{"formula": "pristine Pt(111)", "case": "ordered monolayer of the phosphonic acid C8H19O3P (R-PO(OH)2 → RPO3H* + ½ H2, R = octyl)", "xc": "rev-vdW-DF2", "remark": "this kind of calculation missed its lab check; at one density or more, includes a rearrangement of the surface", "energetically most favorable coverage on a per-molecule basis (out of 3.75, 4.28 and 5) [molecules/nm²]": 3.75}